{"formula": "Si(100)-(2×1), with one H on each dimer atom, after 6.8 exchanges per nm² of H for F", "case": "one impact of a neutral 25 eV Ar atom, incident along the normal, aimed at a point 0.1 Å from the highest Si atom, on a line that passes 0.59 Å from F 1.5 Å above the top and 0.10 Å from Si at the top, slab at 0 K, at the moment of the greatest force on the projectile", "xc": "r2SCAN+rVV10 on r2SCAN geometries", "remark": "not checked against measurements; one trajectory, not a mean", "potential energy change ΔE_pot from the resting slab and far-off projectile [eV]": 8.41}
{"formula": "α-cristobalite SiO2(101) with 4.9 single silanols per nm²", "case": "one impact of a neutral 50 eV Ar atom, incident along the normal, aimed at a point 0.1 Å from the highest Si atom, on a line that passes 0.87 Å from O at the top and 1.68 Å from H 0.1 Å above the top, slab at 0 K, at the moment of the greatest force on the projectile", "xc": "r2SCAN+rVV10 on r2SCAN geometries", "remark": "not checked against measurements; one trajectory, not a mean", "potential energy change ΔE_pot from the resting slab and far-off projectile [eV]": 16.31}
{"formula": "fluorinated monoclinic HfO2 ((-111) face) with 18.3 F per nm², after substitution of 2 F for O at 4.6 per nm²", "case": "one impact of a neutral 25 eV Ar atom, normal incidence (θ = 0°), target point 0.1 Å from the highest Hf atom, passing 1.35 Å from F 1.2 Å above the top and 1.67 Å from F 1.0 Å above the top, slab held at 0 K, at F_max on the projectile", "xc": "r2SCAN+rVV10 on r2SCAN geometries", "remark": "not checked against measurements; one trajectory, not a mean", "potential energy change ΔE_pot from the resting slab and far-off projectile [eV]": 15.22}